Computed values

| compound | system | method | remark | result |
|---|---|---|---|---|
| amorphous HfO2 on amorphous In3GaZn2O8 | O atom (bonded to 1 Zn at 1.98 Å and 3 Hf at 2.06 to 2.55 Å; 2.1 Å from the defect's centre; 1.8 Å into the amorphous HfO2 from the interface) at an O vacancy (charge 0; 0.1 Å into the amorphous HfO2 from the interface) in a stack | HSE06 ΔSCF | atoms' shifts narrowly missed their lab check; one small model of the interface | O 1s binding energy shift with respect to the same atom without the defect 0.06 eV |
| a-Al<sub>2</sub>O<sub>3</sub>/a-InGa<sub>3</sub>Zn<sub>2</sub>O<sub>8</sub> stack | O atom (bonded to 2 Ga at 1.82 to 2.10 Å, 1 Zn at 2.01 Å and 1 In at 2.24 Å; 4.6 Å from the defect's centre; 4.6 Å into the amorphous InGa3Zn2O8 from the interface) at an O vacancy (charge +2; 6.5 Å into the amorphous InGa3Zn2O8 from the interface) in a stack | r²SCAN ΔSCF on HSE06 geometries | atoms' shifts narrowly missed their lab check; one small model of the interface; includes a wider rearrangement of the stack; atoms move off their sites | E<sub>B</sub> − ⟨E<sub>B</sub>⟩ for O 1s (average taken inside the amorphous InGa<sub>3</sub>Zn<sub>2</sub>O<sub>8</sub> without the defect) 0.40 eV |
| A-type La<sub>2</sub>O<sub>3</sub> | interstitial oxygen next to lanthanum-site yttrium, charge +2, on the O site with 4 La at 2.37 to 2.45 Å, atom: O with 1 O at 1.47 Å, 1 Y at 2.33 Å and 3 La at 2.48 to 3.21 Å, part of the defect | HSE06 ΔSCF on r²SCAN geometries | such values missed their lab check | O 1s core-level shift with respect to the site-averaged pristine bulk value 3.28 eV |
| amorphous phase of In-Ga-Zn-O with 4:1:1 cation stoichiometry | O atom (of a hydroxyl; neighbours In at 2.20 Å (which has 6 O), In at 2.32 Å (6 O); H at 0.980 Å; 0.98 Å from the defect) at interstitial H (charge -1; as a hydroxyl; nearest metals In at 2.5 Å, In at 2.7 Å, In at 2.8 Å, In at 3.2 Å and In at 3.3 Å) | HSE06 ΔSCF on r²SCAN geometries | a learned potential made the glass; metals trap two of the electrons, and in HSE06 such forms are almost never as stable as charge +1; includes a lasting rearrangement of the glass; without the cell's charged background, about 0.2 eV higher per unit of positive charge | O 1s BE shift vs. mean O BE of the defect-free film 0.46 eV |